Computed values

Formula & System & Functional & Remark & ¹⁷O quadrupolar coupling constant C_Q [MHz] \\
\hline
amorphous InGaZnO4 of low density (5.24 g/cm³) & O atom (bonded to 2 In and 1 Ga; to 2 In, 1 Ga and 1 Zn without the defect; 3.08 Å from the defect) at interstitial H (charge +1; as a hydroxyl; nearest metals In at 2.4 Å, In at 2.6 Å, Ga at 2.9 Å, Ga at 3.0 Å and Zn at 3.2 Å) & LAK on r2SCAN geometries & such values missed their lab check; a learned potential made the glass & 2.41 \\